PBEsol ΔSCF on r2SCAN geometries gives an O atom (bonded to 1 Hf at 1.98 Å and 1 Zr at 1.99 Å with an angle of 153°; 2.8 Å from the defect's centre; 4.2 Å into the orthorhombic Hf0.5Zr0.5O2 from the electrode's outer plane that the polarization points away from) at N on O's site (1.8 Å into the orthorhombic Hf0.5Zr0.5O2 from the electrode's outer plane that the polarization points away from) in a stack of orthorhombic Hf0.5Zr0.5O2 between W(001) electrodes (remark: atoms' shifts narrowly missed their lab check; one small model of the interface; the shift's zero is unsure by a few tenths of an eV) an O 1s core-level shift from the average 3–5.5 Å-from-metal line of undefected orthorhombic Hf₀.₅Zr₀.₅O₂ of -0.93 eV, an initial-state part of the O 1s shift (relative to the mean line 3 to 5.5 Å from the metal in the orthorhombic Hf0.5Zr0.5O2 without the defect) of -0.67 eV and a final-state (screening) part of the O 1s shift (relative to the mean line 3 to 5.5 Å from the metal in the orthorhombic Hf0.5Zr0.5O2 without the defect) of -0.26 eV. PBEsol ΔSCF on HSE06 geometries gives an O atom (bonded to 1 Si at 1.61 Å and 1 Zr at 2.05 Å with an angle of 95°; 2.1 Å from the defect's centre; 2.4 Å into the amorphous SiO2 from the SiO2/ZrO2 interface nearest the channel's upper face) at interstitial H (charge -1; 2.8 Å into the amorphous SiO2 from the Si/SiO2 interface at the channel's upper face) in a stack of Si(001)/SiO₂/ZrO₂ stack (remark: atoms' shifts narrowly missed their lab check; one small model of the interface; atoms move off their sites) an O 1s core-level shift relative to the mean binding energy inside the defect-free amorphous SiO₂ on the channel's upper face of -2.13 eV, an initial-state component of the O 1s BE shift with respect to the mean line in the undefected amorphous SiO₂ on the channel's upper face of -1.47 eV and a final-state (screening) part of the O 1s shift relative to the mean line inside the amorphous SiO₂ on the channel's upper face without the defect of -0.66 eV. HSE06 ΔSCF on r2SCAN geometries gives an O atom (neighbours Ga at 1.81 Å (which has 4 O), Zn at 1.98 Å (4 O), Zn at 2.01 Å (4 O); 3.98 Å from the defect) at interstitial H (charge -1; as H on metal; nearest metals Zn at 1.6 Å, Zn at 2.0 Å, Zn at 3.2 Å, Ga at 3.2 Å and Zn at 3.5 Å) in amorphous Ga-Zn-O with Ga:Zn = 1:1 (remark: not checked against measurements; a learned potential made the glass; usually not the lowest form at this charge; without the cell's charged background, about 0.2 eV higher per unit of positive charge) an O 1s chemical shift in binding energy, referenced to the average of all O sites in the defect-free film of -0.59 eV. PBEsol ΔSCF on r2SCAN+rVV10 geometries gives an O atom (bonded to Mo, and to La of the surface) of intact adsorbed MoO2Cl2 on hexagonal La₂O₃(0001) hydroxylated to 10.0 OH groups/nm² (adsorbed at an areal density of 0.83/nm²) (remark: its lab check passed, but had no case like this; one of several forms of this termination; the surface is metastable, as it has a lower form; partly dissociated, with a bond stretched by over 18%; the substrate's O line converged slowly; a bond of the surface opens; a little less sure, as it converged slowly) a XPS chemical shift of O 1s from the substrate component of 1.92 eV. LAK ΔSCF on r2SCAN geometries predicts that an O atom (of a hydroxyl; neighbours In at 2.12 Å (which has 4 O), In at 2.32 Å (5 O), In at 2.60 Å (6 O); H at 0.973 Å; 0.97 Å from the defect) at interstitial H (charge +1; as a hydroxyl; nearest metals In at 2.5 Å, In at 2.7 Å, In at 2.8 Å, Zn at 2.9 Å and Zn at 3.1 Å) in amorphous In-Ga-Zn oxide (In:Ga:Zn = 2:1:3) (remark: a learned potential made the glass; without the cell's charged background, about 0.2 eV higher per unit of positive charge) has an O 1s chemical shift in binding energy, referenced to the average of all O sites in the defect-free film of 2.08 eV. r2SCAN ΔSCF on r2SCAN+rVV10 geometries predicts that an O atom (in O3Ru; bonded to Ru, and to 2 Si of the surface) of reacted RuO4 (split into O2Ru (on Ge and Si), O (on Ge and Si) and O (on Si)) on Cl:Si₀.₅Ge₀.₅(100)-(2×1) with both atoms of every dimer singly Cl-terminated (adsorbed at an areal density of 0.82/nm²) (remark: not checked against measurements; one random arrangement of the alloy; other products may be lower) has a ΔBE(O 1s) vs. O bonded to Ru in RuO₄(g) of -1.36 eV, an initial-state contribution to the O 1s core-level shift relative to O bonded to Ru in gas-phase RuO₄ of 0.07 eV and a final-state component ΔE_final of the O 1s shift from O bonded to Ru in RuO₄ gas of -1.43 eV. HSE06 ΔSCF on r2SCAN geometries predicts that an O atom (neighbours Ga at 1.81 Å (which has 4 O), Zn at 1.97 Å (5 O), In at 2.12 Å (4 O); 3.86 Å from the defect) at interstitial H (charge -1; as H on metal; nearest metals In at 1.8 Å, In at 2.2 Å, Zn at 2.4 Å, Ga at 3.1 Å and Ga at 3.3 Å) in amorphous-phase InGaZnO₄ (remark: not checked against measurements; a learned potential made the glass; usually not the lowest form at this charge; includes a lasting rearrangement of the glass; without the cell's charged background, about 0.2 eV higher per unit of positive charge) has an O 1s chemical shift in binding energy, referenced to the average of all O sites in the defect-free film of -0.15 eV. HSE06 ΔSCF on r2SCAN+rVV10 geometries predicts that an O atom (bonded to C, and to Hf of the surface; one of 3 alike) of intact adsorbed dicobalt hexacarbonyl tert-butylacetylene on hydroxylated monoclinic HfO₂(-111) surface (2.3 terminal OH/nm², 2.3 bridging OH/nm²) (adsorbed at an areal density of 0.76/nm²) (remark: not checked against measurements; less sure, as electrons probably drifted into a level that the hole pulls down) has a core-level O 1s binding-energy shift (relative to O bonded to C in gaseous CCTBA) of -0.16 eV.